First-principles data

Q: What does r²SCAN give for one Cl atom replacing one O atom in a-InGaZnO4 at a reduced density of 5.53 g/cm³ (at an O site originally bonded to Ga at 1.87 Å, In at 2.11 Å, In at 2.24 Å, In at 2.42 Å) (remark: a learned potential made the glass; not checked against measurements; one site in one model; includes a lasting rearrangement of the glass)?
A: The Fermi level, counted upwards from the conduction band minimum, at which the ion takes two electrons and parts into a neutral O vacancy and a distant ion (charge +1) is 0.45 eV.

Q: What does DD-PBE0 give for one Cl atom replacing one O atom in amorphous In-Zn oxide (In:Zn atomic ratio 1:2) (at an O site originally bonded to Zn at 1.88 Å, In at 2.03 Å, In at 2.05 Å) (remark: a learned potential made the glass; not checked against measurements; one site in one model; includes a lasting rearrangement of the glass)?
A: The Fermi level, counted upwards from the conduction band minimum, at which the ion takes two electrons and parts into a neutral O vacancy and a distant ion (charge +1) is 0.06 eV.

Q: What does DD-PBE0 give for Cl on O's site in amorphous In-Ga oxide (In:Ga = 3:1) (at an O site originally bonded to Ga at 1.89 Å, Ga at 1.98 Å, In at 2.15 Å, In at 2.45 Å) (remark: a learned potential made the glass; not checked against measurements; one site in one model; includes a lasting rearrangement of the glass)?
A: The Fermi level, counted upwards from the conduction band minimum, at which the ion takes two electrons and parts into a neutral O vacancy and a distant ion (charge +1) is 0.79 eV.